Calculated properties

Task: estimate the r²SCAN result for a pair made of interstitial nitrogen and boron incorporated on the gallium sublattice (N_{i}–B_{Ga}) in gallium nitride (charge +3, Cs symmetry, local vibrational mode: the 8th highest of 13, mostly of atoms other than the defect's N and B, in a phonon gap) (remark: its lab check passed, but had no case like this).
Answer: isotope shift of the harmonic wavenumber (¹⁰B in place of ¹¹B at the defect's B) 1.2 cm-1 and isotope shift of the harmonic wavenumber (¹⁵N in place of ¹⁴N at an N 1.46 Å from the defect's B) -9.3 cm-1